According to PBEsol, CuZn₂AlS₄ in I4̄ has a bulk modulus of 85 GPa.

At the optB88-vdW level, WRu3Al2 in P4/mmm shows a bulk modulus of 231 GPa.

At the PBEsol level, Na₂TiO₃ in Imm2 shows a bulk modulus of 66 GPa.

According to PBEsol, RbSnScF₆ in P1 has a bulk modulus of 14 GPa.

According to PBEsol, In₂Ga₂AlSb₅ in Imm2 has a bulk modulus of 48 GPa.

According to PBEsol, NaLiSc₂Se₄ in I4̄ has a bulk modulus of 29 GPa.

According to SevenNet-l3i5 (machine-learned potential), In2GaAlSb2AsP in Cm has a bulk modulus of 48 GPa.

According to PBEsol, Mo₁₀AlSn in C2/m has a bulk modulus of 243 GPa.

At the PET-OMat-S (machine-learned potential) level, TaV₂Ru₃Co₃Pt₃ in P1̄ shows a bulk modulus of 235 GPa.

According to BEEF-vdW, SrIr5 in P6/mmm has a bulk modulus of 188 GPa.

At the PBEsol level, Sr₂BiTaO₆ in C2/m shows a bulk modulus of 136 GPa.

According to SevenNet-0 (machine-learned potential), TiPdAl₅ in P4/mmm has a bulk modulus of 107 GPa.

At the BEEF-vdW level, GaB₃N₄ in P4̄3m shows a bulk modulus of 294 GPa.

At the PET-OMAD-S (machine-learned potential) level, Au₃Ag₃Al₂ in P6̄2m shows a bulk modulus of 123 GPa.

According to HSE06, Cu₂La₂Sb₂N in I4/mmm has a bulk modulus of 52 GPa.

According to SevenNet-l3i5 (machine-learned potential), Cs3PS3 in R3m has a bulk modulus of 15 GPa.